DFT results

[HISS] As on the Ga site near the interface of Al2O3 on As-terminated GaAs(001), 2.5 Å into GaAs from interface 2, lower As-terminated (001) GaAs against Al2O3, site bonded to 4 As (remark: one site in one model; a metastable level in HSE06; the same calculation in HSE06 missed its lab check): +2/+1 trap level above the GaAs valence band edge = 0.27 eV, +1/0 trap level above the GaAs valence band edge = 0.36 eV
[r²SCAN+rVV10] amorphous InGaZnO4 with 6.9 OH per nm², loss peak (mostly the O-H stretch of weakly hydrogen-bonded OH bonded to two Zn) in the infrared difference spectrum (after less before, reacting groups only, field normal to the surface, 20 cm-1 line width) of the step O-SiH3* + H2O → O-SiH2(OH)* + H2 (earlier: SiH3(NiPr2) binds at O-H and loses NiPr2 as HNiPr2), 1.2 nm² cell (remark: not checked against measurements; one small patch, and a learned potential made the glass; the product may have lower forms): loss of infrared intensity per cell, expressed as that of a single line of equal height = 15 km/mol